Calculated properties

| Compound | Symmetry | Functional | Estimated ΔE_Stokes(Eu²⁺) [eV] | Estimated FWHM of the Eu²⁺ emission band at 300 K [meV] |
|---|---|---|---|---|
| monoclinic SrAl₂S₄ | P2₁ | an estimate of Eu²⁺'s light (r2SCAN+U ΔSCF and a learned potential's force constants) | 0.18 | 168 |
| Sr3PO4N | C2/m | an estimate of Eu²⁺'s light (r2SCAN+U ΔSCF and a learned potential's force constants) | 0.28 | 217 |